First-principles data

HSE06 on r2SCAN geometries gives a Zn atom (bonded to 3 O at 1.79 to 1.93 Å) in InGaZnO4 in a low-density amorphous state at 5.53 g/cm³ (defect-free, quenched sample 3) (remark: such values missed their lab check; a learned potential made the glass) a C_Q(⁶⁷Zn) of 52.8 MHz.